Computed values

As3 P1 Rh4 Ti4 [P-43m, No. 215] by HSE06 → B_0 184 GPa
Mo2 Ta1 Ti1 W2 [I4/mmm, No. 139] by PBEsol → B_0 254 GPa
Be1 Se1 Te2 Zn2 [Cm, No. 8] by HSE06 → B_0 55 GPa
Ti2Au3 [P4/nmm] by MACE-MPA-0 (machine-learned potential) → B_0 160 GPa